{"compound": "CrF2", "space_group": "P21/c", "method": "r2SCANh", "largest atomic moment [μB]": 3.11, "magnetisation [T]": 0.00, "lead of parallel spins over the best other order [meV per magnetic atom]": -1, "lab value": "ordered moment 3.96 μB (distorted rutile, for Cr)"}
{"compound": "intermetallic ScMgPd₂", "space_group": "Fm3̄m", "method": "DFT (r2SCAN)", "density [g/cm³]": 6.95, "energy above competing phases [meV/atom]": -18, "cohesive energy [eV/atom]": 4.32, "states at Fermi level [per eV per atom]": 0.57}
{"compound": "thallium(III) oxide fluoride", "space_group": "Imm2", "method": "evGW0 from PBE", "least direct gap by evGW0 [eV]": 0.83}
{"compound": "cobalt(I) chloride", "space_group": "F4̄3m", "method": "r2SCAN+rVV10", "largest atomic moment [μB]": 1.86}
{"compound": "neodymium nickel platinum oxide Nd₂NiPtO₆", "space_group": "P2₁/c", "method": "r2SCAN+U", "volume [Å³ per atom]": 12.2}
{"compound": "Be2(BO3)F", "space_group": "R-3c", "method": "DFT (r2SCAN)", "density [g/cm³]": 2.24, "energy above competing phases [meV/atom]": -54, "cohesive energy [eV/atom]": 6.32}
{"compound": "scandium titanium nickel silicide Sc₄TiNi₂Si", "space_group": "I4/mcm", "method": "DFT (PBE)", "volume [Å³ per atom]": 18.3}
{"compound": "CaB2C6", "space_group": "Fmm2", "method": "DFT (r2SCAN)", "calculated band gap [eV]": 0.74}
{"compound": "α-SnSe", "space_group": "Pnma", "method": "DFT (PBE)", "calculated least direct gap [eV]": 0.55, "lab value": "smallest direct gap 1.3 eV (bulk)"}
{"compound": "calcium yttrium silicide Ca₃Y₇Si₆", "space_group": "P6̄2m", "method": "DFT (r2SCAN)", "volume [Å³ per atom]": 25.6}
{"compound": "Na2SiSe3", "space_group": "C2/m", "method": "hybrid DFT (HSE06)", "calculated least direct gap [eV]": 3.58}
{"compound": "iron platinum hydride Fe₃PtH", "space_group": "Pm3̄m", "method": "DFT (r2SCAN)", "volume [Å³ per atom]": 10.7}